First-principles data

formula & symmetry & case & method & remark & change in relaxed cleavage energy per tellurium atom (energy of segregation from the crystal to the cleaved surface, negative means embrittlement) [eV] & change in relaxed work of separation ΔW$_{sep}$/W$_{sep}$,0 relative to the pure crystal [%] \\
\hline
Cu & Fm-3m & cleavage through a sheet of Te on Cu sites in the (111) plane, 4.52 Te per nm² or 1 per 4 primitive cells of the plane, neutral cell, cut between atomic planes 2.06 Å apart & RPBE on rescaled r2SCAN geometries & the same calculation in r2SCAN missed its lab check & -2.29 & -70.5 \\